Computed values

crystal; system; functional; remark; result
NiSi (221) twin boundary (MnP type); -; PBEsol + Landauer transport; "the same calculation in r2SCAN missed its lab check on pure metals' clean boundaries; a lower structure may exist"; "area-specific resistance 1.65 fΩ m²; mean electron reflectivity 50.6 %; area-normalised Landauer conductance, G/A 0.3071 ×10¹⁵ S/m²"
low-density a-InGaZnO4 (ρ = 4.75 g/cm³); "Ga atom (bonded to 4 O; 3.70 Å from the defect) at interstitial H (charge -1; as H on metal; nearest metals Ga at 1.7 Å, Zn at 1.8 Å, Ga at 3.1 Å, In at 3.4 Å and In at 3.5 Å)"; r²SCAN; "not checked against measurements; a learned potential made the glass; usually not the lowest form at this charge; without the cell's charged background, about 0.2 eV higher per unit of positive charge; with the core hole its sign may differ"; "initial-state gallium 1s core-electron binding energy minus its mean value in the film without defects -0.50 eV; initial-state chemical shift of the Ga 1s XPS binding energy from the same atom's defect-free value -0.20 eV"
the gas-phase reaction TiHCl3 → TiHCl2 + Cl; -; ωB97M(2)//PBE0-D3(BJ); -; bond-breaking enthalpy at 298 K 409.7 kJ/mol
Zr(CH3NCH2)(N(CH3)2) adsorbed on Si-terminated ZrSi2(021) (axes c < a < b); -; optB88-vdW//rev-vdW-DF2; the same calculation in rev-vdW-DF2 missed its lab check; E_form using solid Zr and CH4, NH3 and H2 gases as references 1.10 eV
gas-phase negative ion formation via e⁻ + InFCl2 → InFCl⁻ + Cl; -; B2GP-PLYP-D3(BJ)//ωB97X-D3(BJ); not checked against measurements; minimum energy thermochemically required for the reaction at 0 K 0.28 eV
AlH(N(CH3)2)2 adsorbed on Al-terminated θ-CuAl2(001); -; detailed balance with unit sticking on RPBE//rev-vdW-DF2; the same calculation in rev-vdW-DF2 missed its lab check on binding energies; "log10 k_des (s⁻¹) at 200 °C 7.2; log10 k_des (s⁻¹) at 300 °C 9.3; log10 k_des (s⁻¹) at 400 °C 10.8"
substitutional O on one Al site 5.4 Å below the Al-terminated Al3Ti(110) surface; O relaxes off the site; r2SCAN+rVV10 on rescaled rev-vdW-DF2 geometries; the same calculation in rev-vdW-DF2 missed its lab check on pure metals; ΔE for host + H2O(g) → host with O replacing one Al + H2(g) + Al(s) 1.64 eV
4H-SiC (space group P6₃mc) with 1.56% of the Si atoms replaced by N (7.6×10²⁰ cm⁻³); periodic array of neutral dopants, site beside 4 C (quasi-cubic), at the undoped r2SCAN lattice, site symmetry m, no spin-orbit coupling; TASK on r2SCAN geometries; "not checked against measurements; another form is close in energy, and other methods may prefer it"; "shift due to doping of the lowest-energy minority-spin level arising from the splitting of the valence band maximum (VBM) -0.236 eV; minority-spin spectral weight of the lowest level of the split valence band edge 20 %; doping-induced valence-band-edge shift ΔEv for the second-lowest split component (minority spin) 0.014 eV; minority-spin spectral weight carried by the second-lowest level arising from the splitting of the valence band maximum (VBM) 48 %; shift on doping of the third-lowest level into which the valence band edge splits (minority spin) 0.503 eV; spectral weight of the third-lowest level into which the valence band edge splits (minority spin) 22 %"